First-principles data

Within r2SCAN shifted to the HSE06 gap, YSeF in P63/mmc is found to have a RI (long-wavelength limit) of 2.22, an electronic contribution to the dielectric constant of 4.91, a refractive index n (λ = 589 nm) of 2.34, a birefringence in the long-wavelength limit of 0.123, a 589 nm birefringence of 0.129 and an Abbe no. of 13.
Within r2SCAN+rVV10 shifted to the HSE06 gap, F2GeOSn in C2/m, #12 is found to have a RI (long-wavelength limit) of 1.99, an electronic contribution to the dielectric constant of 3.97, a refractive index n (λ = 589 nm) of 2.07, a birefringence in the long-wavelength limit of 0.140, a 589 nm birefringence of 0.176 and an Abbe no. of 16.